formula & case & method & remark & result \\
\hline
Ge(111), with one Cl on each top Ge atom, after adsorbing 9.6 Cl per nm² & 1.25 nm² cell & r²SCAN+rVV10 & a rebuilt layer, which a real surface needn't reach & ⟨q$_{Bader}$⟩ before modification, lifted surface Ge bonded to 1 added Cl 0.26 e; average Bader charge after modification on lifted surface Ge bonded to 1 added Cl 0.77 e; bond length d$_{avg}$ before modification (unbroken backbonds to Ge neighbors, lifted surface Ge coordinated to 1 added Cl) 2.436 angstrom; post-modification mean bond distance of intact back bonds to Ge for lifted surface Ge coordinated by 1 added Cl 2.444 angstrom \\
initially clean GaN(10$\bar{1}$0) with 9.1 adsorbed HBr molecules per nm² & 0.99 nm² cell & r²SCAN+rVV10 & a rebuilt layer, which a real surface needn't reach & mean net atomic charge (Bader) before modification, surface Ga that gains 1 added Br neighbours 1.59 e; Q$_{Bader}$ (mean, after modification) of surface Ga bonded to 1 added Br 1.61 e; mean Ga–N back-bond length before modification, for back bonds that stay intact, surface Ga bonded to 1 of the added Br 1.891 angstrom; mean bond distance from surface Ga carrying 1 added Br to its back-bonded N neighbors, intact bonds, after modification 1.933 angstrom \\
initially unpassivated rhodium (100) surface with nitrogen adsorbed to an areal density of 7.0 atoms/nm² & 1.15 nm² cell & r²SCAN+rVV10 & its electronic state is in doubt; r2SCAN+rVV10's magnetism here may be an artefact & mean net atomic charge (Bader) before modification, surface Rh that gains 2 added N neighbours -0.04 e; Q$_{Bader}$ (mean, after modification) of surface Rh bonded to 2 added N 0.37 e; mean interatomic distance, prior to modification, along the Rh–Rh back bonds that stay intact, for surface Rh binding 2 added N 2.650 angstrom; mean interatomic distance along intact Rh–Rh back bonds in the modified surface, for surface Rh binding 2 added N 2.716 angstrom \\
rearranged form of fluorinated α-Al2O3(1-102), with terminal F and bridging F, after adsorbing 1.6 HF per nm² & 1.22 nm² cell & r²SCAN+rVV10 & a rebuilt layer, which a real surface needn't reach & mean net atomic charge (Bader) before modification, surface O that gains 1 added H neighbours -1.71 e; Q$_{Bader}$ (mean, after modification) of surface O bonded to 1 added H -1.48 e; mean O–Al back-bond length before modification, for back bonds that stay intact, surface O bonded to 1 of the added H 1.739 angstrom; mean bond distance from surface O carrying 1 added H to its back-bonded Al neighbors, intact bonds, after modification 1.814 angstrom \\
initially bare tetragonal SrTiO3(001), TiO2-ended, after replacing 5.0 O per nm² by S & 1.21 nm² cell & r²SCAN+rVV10 & a rebuilt layer, which a real surface needn't reach & mean net atomic charge (Bader) before modification, surface Ti that gains 1 added S neighbours 2.30 e; Q$_{Bader}$ (mean, after modification) of surface Ti bonded to 1 added S 2.20 e; mean Ti–O back-bond length before modification, for back bonds that stay intact, surface Ti bonded to 1 of the added S 1.929 angstrom; mean bond distance from surface Ti carrying 1 added S to its back-bonded O neighbors, intact bonds, after modification 1.891 angstrom \\